Calculated properties

| Crystal | Symmetry | Case | Method | Remark | Result |
|---|---|---|---|---|---|
| MgZn3Se4 | P-43m | interstitial As, an ordered alloy | DD-RSH-CAM | the guest may have taken a host atom's site | r_min(As–Se), charge state q = +3 2.38 Å |
| cristobalite-like GeSe2 | I-42d | interstitial As | DD-RSH-CAM | this charge state isn't settled | r_min(As–Se), charge state q = +3 2.63 Å; r_min(As–Se), charge state q = +2 2.60 Å; r_min(As–Se), charge state q = +1 2.38 Å |